hexagonal La4NS3Cl3 in P63mc, Si_N defect, 1 in every 4 substituted | HSE06 | calculated widest gap near the Fermi level: 1.402 eV | calculated gap between filled and empty levels: 0.475 eV | net spin moment of the cell: 1 μB | largest spin moment on one atom: 0.215 μB
SrSnZnSb2 in Cmc21 | LDA | density of states within about 0.4 eV of the Fermi level: 0.177 states/eV per atom